DFT results

IrO2 in P4_2/mnm, vacancy-mediated Zn diffusion, substituting for Ir, as a complex with a vacant Ir site by PBEsol on r2SCAN geometries (remark: the same calculation in r2SCAN missed its lab check; a structure wasn't relaxed in its final electronic state) → diffusion activation energy at constant vacancy concentration 4.12 eV
TaN in P-62m, vacancy-mediated Cr diffusion, substituting for Ta, as a complex with a vacant Ta site by PBEsol on r2SCAN geometries (remark: the same calculation in r2SCAN missed its lab check; may not be converged with the cell's size) → diffusion activation energy at constant vacancy concentration 4.49 eV